Simulation summary

compound; system; method; remark; log10 of the defect's diffusivity in cm²/s (charge +1, at 100 °C)
interstitial H in amorphous Ga-Zn-O with an Ga/Zn atomic ratio of 1/1; 162-atom model no. 8; HSE06 + transition-state theory with r2SCAN prefactors; "a learned potential made the glass; the activation energy is too high, to judge by measurements"; -15.6